Computed values

formula, space group, case, theory, remark, energy of substitution [eV]
Au8Ag3Al2, No. 65, "Sn at the Al position (Sn(Al)), sublattice concentration 1/4", N12, doubtful: it includes the strain energy of another functional's geometry, 1.05
Cd2GeAs4, No. 62, "Sb at the Ge position (Sb(Ge)), sublattice concentration 1/4", r²SCAN+rVV10+SOC, doubtful: it includes the strain energy of another functional's geometry, 0.93
Ti2Sn, No. 194, "Bi at the Sn position (Bi(Sn)), sublattice concentration 1/12", HSE06 hybrid DFT, -, 0.98
KCuS, Pnma, "Ni substituting for Cu, 1 in 8", r2SCAN meta-GGA, -, 0.60
Cd3HgZn4S8, Pm, "Al substituting for Cd (site 3 of 3), 1 in 6", DFT (PBEsol), -, -0.39
KGaH, C2/m, "Rb substituting for K, 1 in 24", MACE-MPA-0 (machine-learned potential), -, 0.09
Zr2NiCu3Si4, No. 115, "Ag at the Cu position (Ag(Cu)) (site 1 of 3), sublattice concentration 1/12", SOGGA, doubtful: it includes the strain energy of another functional's geometry, 1.21
CdSnGePAs, No. 1, "S at the As position (S(As)), sublattice concentration 1/7", r2SCAN meta-GGA, -, -0.32
ScSi2NbO8, No. 82, "Ga at the Si position (Ga(Si)) (site 2 of 2), sublattice concentration 1/4", rev-vdW-DF2, doubtful: it includes the strain energy of another functional's geometry, 4.37
HfSnO4, Pmmm, "La substituting for Hf (site 2 of 2), 1 in 4", r2SCAN meta-GGA, doubtful, 4.68
RhCu2, No. 164, "Ag at the Rh position (Ag(Rh)), sublattice concentration 1/9", DFT (PBEsol), -, 0.46
NbMo3Se6Te2, No. 1, "Sb at the Se position (Sb(Se)) (site 1 of 6), sublattice concentration 1/12", r²SCAN+D3(BJ), -, 1.79